DFT results

A neutral N interstitial in In6GaAlN8 [P3m1] (32-atom cell, from the pure elements) was studied in DFT-r2SCAN, where its ΔEf equals 3.72 eV. Sn substituting for P (site 2 of 6) in GaB2P3 [Cm] (1 in 12) was studied in DFT (LDA) (remark: doubtful: it includes the strain energy of another functional's geometry), where its substitution energy E_sub equals 2.17 eV. The (0001) face of V3Se4 (vanadium selenide) [No. 176] (6.6 Å film) was studied in vdW-DF3-opt1 (remark: doubtful: it includes the strain energy of another functional's geometry), where its surface energy γ equals 1.04 J/m2. Within DFT-r2SCAN, a Co atom occupying a Ru lattice site in MgRuFeP2 (magnesium ruthenium iron phosphide) [No. 119] (1 in 5) is found to have a substitution energy E_sub of 0.09 eV.